Calculated properties

At the LAK ΔSCF on r²SCAN geometries level, an O atom (neighbours Ga at 1.85 Å (which has 4 O), In at 2.12 Å (5 O), In at 2.15 Å (5 O); 3.63 Å from the defect) at an O vacancy holding two H (charge 0; as two H on metals; the missing O was bonded to 3 In and 1 Ga; nearest metals Ga at 1.7 Å, In at 2.1 Å, In at 2.3 Å, In at 2.6 Å and Zn at 3.4 Å) in a-InGaZnO4 (remark: not checked against measurements; a learned potential made the glass) shows an O 1s core-level shift (CLS) from the mean O binding energy in the pristine film of -0.10 eV.